Computed values

When PtPdNi2 in C2/m, No. 12 is calculated with EAM (force field), the shear modulus (Hill average) is 57.07 GPa, the Young's modulus (Hill average) is 156.2 GPa, the Poisson's ratio (Hill average) is 0.368, the longitudinal speed of sound in a polycrystal is 4.493 km/s, the transverse speed of sound in a polycrystal is 2.053 km/s and the elastic Debye temperature is 294.1 K. We ran SevenNet-l3i5 (machine-learned potential) on Pb2SnTiO6 in Pmm2 and found that its shear modulus (Hill average) is 25.06 GPa, its Young's modulus (Hill average) is 66.37 GPa, its Poisson's ratio (Hill average) is 0.324, its longitudinal speed of sound in a polycrystal is 3.578 km/s, its transverse speed of sound in a polycrystal is 1.825 km/s and its elastic Debye temperature is 247.2 K.